Calculated properties

Q: What does r²SCAN ΔSCF give for an O atom (neighbours Ga at 1.90 Å (which has 4 O), Zn at 1.92 Å (4 O), Zn at 1.96 Å (4 O), In at 2.62 Å (5 O); 2.5 Å from the defect) at interstitial H (charge -1; as H on metal; nearest metals Zn at 1.7 Å, Ga at 1.7 Å, Zn at 2.7 Å, Ga at 3.2 Å and Ga at 3.2 Å) in amorphous InGaZnO4 (remark: not checked against measurements; a learned potential made the glass; usually not the lowest form at this charge; without the cell's charged background, about 0.2 eV higher per unit of positive charge)?
A: The core-level O 1s binding-energy shift (relative to its element's mean in the defect-free film) is -0.26 eV.

Q: What does HSE06 ΔSCF on r²SCAN+rVV10 geometries give for an O atom (in C2H4O2; bonded to C, and to Si of the surface) of reacted acetic acid (turned into C3H7O2 (with CH3 from the slab, on Si)) on amorphous SiO2 with 4.1 Si-CH3 per nm² (coverage 0.69 per nm²) (remark: not checked against measurements; one small patch, and a learned potential made the glass; other products may be lower)?
A: The core-level O 1s binding-energy shift (relative to O bonded to C in gaseous AcOH) is -1.49 eV.

Task: estimate the r²SCAN ΔSCF result for an O atom (neighbours Ga at 1.81 Å (which has 4 O), In at 2.11 Å (5 O), In at 2.34 Å (5 O); 2.06 Å from the defect) at an O vacancy (charge +2; the missing O was bonded to 1 In, 1 Ga and 1 Zn; nearest metals Zn at 1.7 Å, Ga at 2.0 Å, In at 2.3 Å, Ga at 2.6 Å and Ga at 2.8 Å) in amorphous In-Ga-Zn oxide (In:Ga:Zn = 1:3:2) (remark: not checked against measurements; a learned potential made the glass; without the cell's charged background, about 0.2 eV higher per unit of positive charge).
Answer: core-level O 1s binding-energy shift (relative to its element's mean in the defect-free film) 0.39 eV